crystal	space group	method	vibrational free energy (50 K) [meV/atom]	vibrational free energy (100 K) [meV/atom]	vibrational free energy (200 K) [meV/atom]	vibrational free energy (298 K) [meV/atom]	vibrational free energy (600 K) [meV/atom]	vibrational free energy (1000 K) [meV/atom]
SrMg14VO16	Pmmm	r2SCAN+U	68	67	61	48	-28	-185
CaSnTeO6	P312	r²SCAN	72	70	62	47	-34	-195
germanium monotelluride	Pnma	r2SCAN+rVV10	19	12	-17	-58	-227	-511
K3GdV2O8	P21/m	r²SCAN	60	58	44	21	-84	-280
MgZnS2	Pna21	r²SCAN	42	40	25	2	-112	-322
Mg(HSeO3)2·4H2O	C2/c	r2SCAN+rVV10	175	174	166	154	91	-37
Sc2CrIr5B2	P4/mbm	r²SCAN	44	42	27	3	-112	-322
MgCdS2	I41/amd	r²SCAN	33	30	12	-16	-145	-375